Calculations on the Ru(0001) surface reaction between an adsorbed hfac ligand and N2H4* that produces H(hfac)* and NH2NH* (Hhfac: hexafluoroacetylacetone (enol), hfac: hexafluoroacetylacetonate) with harmonic transition-state theory on RPBE//rev-vdW-DF2 (remark: a lower minimum lies just before the saddle) yield a log10 k_fwd (s⁻¹ per site, unit coverages) at 200 °C of 9.6, a log10 k_fwd (s⁻¹ per site, unit coverages) at 300 °C of 10.0 and a log10 k_fwd (s⁻¹ per site, unit coverages) at 400 °C of 10.4.